Within LAK, the V(As)^{×} defect (site 3 of 3) in Al4As3P (Pm, No. 6) (cell size N_atoms = 32) is found to have a total magnetic moment per cell of 1 μB and a highest spin moment of any atom of 0.092 μB.
Within LDA+U, the (10-11) facet of F6MgMn2 (R-3, No. 148) (film thickness 9.2 Å) is found to have an IP of 7.1 eV.